compound  symmetry  case  method  remark  result
alpha-Al2O3  R-3c  C(Al)-Ga(Al) associate, charge 0, spin 1/2, about C1 symmetry, nucleus: O with 4 Al at 1.84 to 1.97 Å, 2.56 Å from the atom with the most spin  hybrid DFT (HSE06)  this charge is never the stable one  principal ¹⁷O hyperfine value (smallest in size) -4.72 MHz; principal ¹⁷O hyperfine value (middle in size) -4.90 MHz; principal ¹⁷O hyperfine value (largest in size) -13.7 MHz; core-polarization part of the isotropic ¹⁷O hyperfine coupling 1.90 MHz
amorphous Ta2O5 with 4.7 OH groups/nm²  -  surface O atom (bonded to Ta, and to Si of the adsorbate; accepting an H bond from O; 1.2 Å below the adsorbate-free surface's top heavy atom) beside reacted SiCl4 (split into Cl3Si (on O) and Cl (with no bond to the surface)), adsorbed at a surface density of 0.79 × 10¹⁴ per cm²  r2SCAN+rVV10  one small patch, and a learned potential made the glass; the surface is metastable, as it has a lower form; other products may be lower  bond length O-Ta 1.99 Å; bond length O-Si (to the adsorbate) 1.60 Å; hydrogen-bond length from H to its acceptor (accepted from O) 2.17 Å
subsurface interstitial N in stepped Ir(211)  -  4 N adatoms per cell (5.5 nm⁻²), the most weakly bound one moved to its preferred subsurface site no deeper than 2.15 Å while the rest remain adsorbed  rev-vdW-DF2  -  height of N above the clean surface's top atoms -0.91 Å; distance from N to the nearest Ir 1.93 Å; distance from N to the nearest other N of the layer 2.87 Å; Bader charge of N -0.78 e
wurtzite AlN  -  B(Al)-Si(Al) associate, charge 0, spin 1/2, about C1 symmetry, nucleus: N with 1 B at 1.59 Å and 3 Al at 1.90 to 1.92 Å, 1.59 Å from the atom with the most spin  hybrid DFT (HSE06)  -  net p spin on the atom (in its PAW sphere) 0.013 electrons
ordered Hf0.5Zr0.5O2  Pc  Si(Hf)-Vac(O) associate, at an O site coordinated by 2 Hf and 1 Zr (mean distance 2.11 Å), magnetic moment 1 μB in charge state -1 and 0 μB in charge state -2  DD-r2SCAN  it has rearranged away from the named sites  mass-weighted displacement ΔQ between the charge states (-1/-2) 3.41 amu^½ Å; largest displacement of an atom between the charge states (-1/-2) 0.37 Å
SiO2/Si(110) stack  -  added Sb atom (bonded to 2 O at 1.94 to 1.95 Å and 1 Si at 2.62 Å; 1.7 Å into the amorphous SiO2 from the interface) at a Si dangling bond (backed by two O and one Si) with Sb in place of the Si (charge 0; 1.7 Å into the amorphous SiO2 from the interface) in a stack  hybrid DFT (HSE06)  one small model of the interface  intrinsic-atomic-orbital (IAO) charge of Sb (ground state) 1.18 e
rhombohedral perovskite LaAlO3  -  N(O)-Sr(La) associate, charge +2, atom: N with 2 O at 1.46 to 1.52 Å, 1 Al at 1.83 Å, 1 La at 2.40 Å and 1 Sr at 2.64 Å, part of the defect  r2SCAN ΔSCF  such values missed their lab check  core-level N 1s binding-energy shift (relative to N on O's site at charge -1) 6.61 eV; initial-state part of the N 1s shift (relative to N on O's site at charge -1) 5.90 eV; final-state (screening) part of the N 1s shift (relative to N on O's site at charge -1) 0.71 eV
oxygen vacancy near the HfO2/GaAs(110) interface  -  0.8 Å into the amorphous HfO2 from interface 1, the upper (110) face of GaAs against HfO2, at a site bonded to 1 Ga + 2 Hf  HISS  one site in one model; one charge is only metastable; the same calculation in HSE06 missed its lab check  transition level above valence band of GaAs (+1/0) -0.12 eV
reaction Cu(P(CH3)3)Cp(g) + 7/20 H2O(g) → Cu(s) + 19/20 CpH(g) + P(CH3)3(g) + 1/10 CO2(g) + 3/20 CO(g)  -  -  CCSD(T) with measured sublimation enthalpies  -  reaction enthalpy at 298 K 0.49 eV
cubic diamond (C)  -  Ar(i) center, neutral charge state  PBEsol (partly with r2SCAN force constants) + T-matrix and Boltzmann transport  the same calculation in r2SCAN missed its lab check; from a small supercell, whose images affect the defect strongly  lattice thermal conductivity at 300 K (1e17 defects/cm³) 2300 W/(m K); lattice thermal conductivity at 300 K (1e18 defects/cm³) 2150 W/(m K); lattice thermal conductivity at 300 K (1e19 defects/cm³) 1490 W/(m K); lattice thermal conductivity at 300 K (1e20 defects/cm³) 598 W/(m K)
hydroxylated cubic bixbyite In2O3(111) with 3.4 bridging OH groups per nm²  -  reaction O-H* + InBr3 → O-InBr2* + HBr (first ligand exchange), 1.78 nm² surface cell  transition-state theory on HSE06-D3(BJ)//r2SCAN+rVV10  r2SCAN+rVV10 missed its lab check on barriers; the products lie above the transition state; the saddle may be that of another motion  log10 of the rate constant of crossing the barrier in s⁻¹ (from the adsorbed state, 100 °C) -12.4; log10 of the rate constant of crossing the barrier in s⁻¹ (from the adsorbed state, 200 °C) -6.7; log10 of the rate constant of crossing the barrier in s⁻¹ (from the adsorbed state, 300 °C) -3.1; log10 of the rate constant of crossing the barrier in s⁻¹ (from the adsorbed state, 400 °C) -0.5
TiSi(210) slab with one C atom substituted at the Ti site 5.1 Å below its Si/Ti-terminated surface  -  axis convention b < c < a, C does not stay on the substitutional site  BEEF-vdW on rescaled rev-vdW-DF2 geometries  the same calculation in rev-vdW-DF2 missed its lab check on pure metals  substitution energy (C taken from gaseous CH4 minus 2 H2, Ti returned to solid Ti) 5.75 eV
beta-Si3N4  P63/m  Mg on Si's site next to P on Si's site, charge 0, spin 1/2, about C1 symmetry, nucleus: Si with 4 N at 1.72 to 1.74 Å, 1.74 Å from the atom with the most spin, mean of 2 alike  hybrid DFT (HSE06)  the isotropic part lacks core polarization  isotropic ²⁹Si hyperfine coupling a 28.6 MHz; axial ²⁹Si hyperfine coupling b (A∥ = a + 2b) 0.31 MHz
thermal ALD of MoSi2 on Si-terminated hexagonal MoSi2(10-11) from MoI4, then SiH3CH3  -  doses: 10 Pa for 2 s then 100 Pa for 10 s, with 5 s purges  a mean-field microkinetic model on optB88-vdW//rev-vdW-DF2 (worse than guessing on published processes)  this model missed its lab check; growth from the precursor alone may be false; saturation is unsure, as dense layers rebuild the surface; unlimited, CVD-like growth from an endless supply of gas, off the film's composition, with solid C favoured; not yet steady  net Mo growth per cycle (200 °C) 5.7 atoms/nm²; net Si growth per cycle (200 °C) 0.024 atoms/nm²
IrSi  Pnma  diffusion of interstitial Cr, b is the shortest and c the longest lattice vector  RPBE on r2SCAN geometries  not checked against measurements  migration barrier (along [010]) 1.79 eV; migration barrier (within the (100) plane) 1.81 eV; migration barrier (in all three dimensions) 1.99 eV; solution energy at the highest saddle (against bulk Cr) 3.52 eV
added magnesium atom in amorphous silicon oxycarbide with 9% C and no H  -  charge state 0, averaged over the lowest-energy site in each cell  HSE06 on r2SCAN geometries  not checked against measurements; the glass is a bond-switching model  solution energy (against a free Mg atom) -1.87 eV
Ga2O3 (amorphous)  -  Ga atom (bonded to 4 O; 3.45 Å from the defect) at an O vacancy holding two H (charge +2; as one H on metal and a hydroxyl; the missing O was bonded to 3 Ga; nearest metals Ga at 1.7 Å, Ga at 2.1 Å, Ga at 2.9 Å, Ga at 3.3 Å and Ga at 3.4 Å)  DFT (r2SCAN)  such values missed their lab check; a learned potential made the glass; the sign means little, as η is near 1  quadrupole coupling C_Q of ⁷¹Ga -19.5 MHz; field-gradient asymmetry η 0.94
phosphosilicate glass with one P to eight Si (modelled as Si32P4O74)  -  reaction P=O + H2 → P(H)-OH of one molecule with one P=O bond, at one 1.45 Å bond picked as typical, with the attacked P bonded to O at 1.45, O at 1.55, O at 1.58 and O at 1.58 Å, and the double bond's O to 1 P, with the molecule beside it, before it reacts  r2SCAN+rVV10  the glass is a bond-switching model  Bader charge of the attacked P 3.76 e; Bader charge of the double bond's O -1.46 e; Bader charge of the molecule's attacking H -0.02 e; Bader charge of the transferred H 0.03 e
B interface diffusion at the Rh(111) ∥ TaN(0001) CSL interface (WC-type TaN, N termination)  -  near-coincidence 16:13 cell, rotated through 13.9°, TaN layer under 1.5% and 1.5% in-plane strain  DFT (r2SCAN)  this method missed its lab check; an idealized interface  energy of the substitutional B above the most stable state of B there 0.00 eV; energy of the interstitial B above the most stable state of B there 0.00 eV
bare W(110)  -  one impact of a neutral 50 eV Ar atom, incident at 75° from the normal, on a line that passes 1.83 Å from W at the top and 1.43 Å from W at the top, slab at 0 K, depths below the host's highest atom, negative above it  r2SCAN molecular dynamics  one trajectory, not a mean  distance from the projectile to its nearest atom (at 0.8 fs) 4.35 Å; distance from the projectile to its nearest atom (at 5 fs) 4.16 Å; distance from the projectile to its nearest atom (at 9.2 fs) 4.07 Å; distance from the projectile to its nearest atom (at 13.4 fs) 4.09 Å; distance from the projectile to its nearest atom (at 17.6 fs) 3.73 Å; distance from the projectile to its nearest atom (at 21.8 fs) 3.44 Å
monoclinic HfO2  -  F(O)-Ti(Hf) associate, charge 0, spin 1/2, on the O site with 3 Hf at a mean 2.08 Å, about C1 symmetry, nucleus: Hf with 7 O at 2.06 to 2.26 Å, 3.33 Å from the atom with the most spin  PBEsol on HSE06 geometries  hardly checked against measurements for such a metal; the isotropic part lacks core polarization  isotropic ¹⁷⁷Hf hyperfine coupling a 13.1 MHz; axial ¹⁷⁷Hf hyperfine coupling b (A∥ = a + 2b) 0.24 MHz
interstitial-type O defect near the boundary of non-crystalline Al2O3 on non-crystalline InGaZn4O7  -  0.3 Å inside a-Al2O3 from interface 2, Al coordination number 3 (q = 0) and 3 (q = -2)  DFT (r2SCAN)  one site in one model; the defect moves or rebonds away from this site; not converged with the cell's size; the same calculation in HSE06 missed its lab check  transition level above valence band of amorphous InGaZn4O7 (0/-2) 0.68 eV
reaction H2* + F* → HF* + H* on Si-terminated ZrSi2(021) (axes c < a < b)  -  -  optB88-vdW//rev-vdW-DF2  not checked against measurements  reaction energy (each species adsorbed separately) 0.67 eV
the reaction Ni(tmeda)* → Ni* + tmeda* on Al-terminated NiAl(100)  -  tmeda: tetramethylethylenediamine  harmonic transition-state theory on r2SCAN+rVV10//rev-vdW-DF2  the same calculation in rev-vdW-DF2 missed its lab check on barriers  log10 of the forward rate constant in s⁻¹ (200 °C) 4.2; log10 of the forward rate constant in s⁻¹ (300 °C) 5.9; log10 of the forward rate constant in s⁻¹ (400 °C) 7.0; log10 of the backward rate constant in s⁻¹ (300 °C, per site at unit coverages) 9.2
amorphous In-Ga-Zn oxide (In:Ga:Zn = 3:2:1)  -  Ga atom (with a share of the trapped electrons; neighbours O at 1.88, 1.91 and 1.98 Å; nearest metal In at 2.63 Å; 1.59 Å from the defect) at an O vacancy holding one H (charge -1; as H on metal; the missing O was bonded to 2 In, 1 Ga and 1 Zn; nearest metals Ga at 1.6 Å, In at 2.1 Å, In at 2.2 Å, Zn at 2.9 Å and Zn at 3.0 Å)  LAK ΔSCF on r2SCAN geometries  not checked against measurements; a learned potential made the glass; it may ionize in a larger cell; metals trap two of the electrons, and in HSE06 such forms are almost never as stable as charge +1; without the cell's charged background, about 0.2 eV higher per unit of positive charge  core-level Ga 2p binding-energy shift (relative to its element's mean in the defect-free film) -0.78 eV
wurtzite GaN  P63mc  Ca on Ga's site next to F on N's site, charge 0, spin 1/2, about C1 symmetry, nucleus: Ca with 1 F at 2.18 Å and 3 N at 2.21 to 2.24 Å, part of the defect, 3.12 Å from the atom with the most spin  r2SCAN on HSE06 geometries  this charge is never the stable one  quadrupole coupling eQVzz/h of ⁴³Ca -1.83 MHz; net spin on the atom (in its Voronoi cell) 0.071 electrons
SiF4 on Mo3Si(110) with Si termination and an F precoverage of 14.8 per nm²  -  surface cell area 1.35 nm²  rev-vdW-DF2  the surface itself rearranges; the layer rearranges into a lower form than its reference; may include a further rebuilding of the surface  net Bader charge on the adsorbate 0.00 e; work function change on adsorption -0.06 eV; highest harmonic wavenumber of the adsorbate 994 cm-1
Zr at the coincidence-lattice interface between Ir(111) and Si-terminated 3C-SiC(111)  -  one solute per 0.77 nm² of interface, lattice-matched at 4:3 surface cells with a 30° twist, mismatch strain of 1.9% and 1.9% taken up by SiC  DFT (r2SCAN)  not checked against measurements; an idealized interface, with no sites tried inside the SiC; the conductor would break within itself first; includes a transfer of charge that parted faces wouldn't have  free-surface segregation energy from a substitutional site in bulk Ir (negative if bound) (solute on the SiC fracture surface) 2.16 eV
hydroxylated (101) face of α-cristobalite SiO2 with 4.9 OH nm⁻² present as single silanols  -  band of the O-H stretch of weakly hydrogen-bonded OH bonded to Si (the 3rd highest in wavenumber of 3 such; one mode per cell) at the reacting site after the step Zr-O-H* + HfCl4 → Zr-O-HfCl3* + HCl (earlier: ZrCl4 binds at O-H and loses Cl as HCl, then H2O replaces the grafted group's Cl with OH, releasing HCl (three times)), cell area 1.6 nm²  r2SCAN+rVV10  such values missed their lab check in r2SCAN+rVV10; the product may have lower forms  harmonic wavenumber 3636 cm-1; harmonic wavenumber with D in place of H 2648 cm-1
vacant Al site close to the coherent, pseudomorphic Al0.5Ga0.5N/GaN(0001) interface  -  Al0.5Ga0.5N side, 4.1 Å from interface 1, adjacent GaN (0001) with Ga polarity, 4 N bonded site  hybrid DFT (HSE06)  one site in one model; this method missed its lab check  vertical level above valence band of GaN (charge -1 to -2) 2.42 eV; relaxation energy after the vertical transition (charge -1 to -2) 0.61 eV; vertical level above valence band of GaN (charge -2 to -1) 1.24 eV; relaxation energy after the vertical transition (charge -2 to -1) 0.57 eV; mass-weighted displacement ΔQ between the charge states (-1/-2) 1.5 amu^½ Å
4-cation-layer free-standing (110) slab of α-PbO2-structured GeO2 (Pbcn)  -  indexed in a 4.3 × 5.3 × 4.8 Å basis, double-sided HF adsorption, 2 per side per 33 Å² cell  r2SCAN+rVV10  not checked against measurements  mean cation Bader charge in cation layer 1 (counted from the surface, mean of both faces) 2.60 e; mean cation Bader charge in cation layer 2 (counted from the surface, mean of both faces) 2.59 e
monoclinic ZrO2  P21/c  Pt(Zr) center, charge -1, spin 1/2, about C1 symmetry, nucleus: O with 2 Zr at 1.99 to 2.07 Å and 1 Pt at 2.28 Å, 2.28 Å from the atom with the most spin  hybrid DFT (HSE06)  this charge is never the stable one  isotropic ¹⁷O hyperfine coupling a -111 MHz; axial ¹⁷O hyperfine coupling b (A∥ = a + 2b) -18.3 MHz; quadrupole coupling eQVzz/h of ¹⁷O -3.02 MHz; field-gradient asymmetry η 0.23; net spin on the atom (in its Voronoi cell) 0.123 electrons; net s spin on the atom (in its PAW sphere) 0.013 electrons